Computed values

DFT (PBEsol) gives tetragonal CdPbTe2 (space group P4/mmm) a volume of 30.3 Å³ per atom.
GFN1-xTB (tight binding) gives hexagonal NbSeS (space group P-6m2) a volume of 17.0 Å³ per atom.
DFT (PBEsol) gives monoclinic La8N4Te3Se3 (space group Pm) a formation energy from the elements of -1.75 eV atom⁻¹.
DFT (PBEsol) predicts that Cu3TeS3Cl (space group R3m) (+3% biaxial strain in the (0001) plane, other dimensions held) has a lowest ω_opt(Γ) (< 0 if imaginary) of 65.97 1/cm.
revPBE gives tetragonal ZrTiC2 (space group P4/mmm) a volume of 11.9 Å³ per atom.
rev-vdW-DF2 predicts that hexagonal MoSeTe (space group P-6m2) has a Hill-averaged shear modulus GH of 33.42 GPa, a VRH Young's modulus of 80.45 GPa, an elastic stiffness c11 of 151.4 GPa, an elastic stiffness c12 of 35.85 GPa and an elastic stiffness c13 of 12.40 GPa.
r²SCAN+rVV10 gives monoclinic Ge4SSeTe2 (space group Pm) (-2.4% biaxial strain in the (001) plane, other dimensions held) (remark: doubtful: the gap is so narrow that the bands may be crossed or inverted) a calculated Eg of 0.09 eV.
DFT (PBE) gives NbRu (space group P4/mmm) a density of states within about 0.2 eV of the Fermi energy of 1.194 states/eV per atom and a mean Fermi velocity ⟨vF⟩ of 4.536 10⁵ m/s.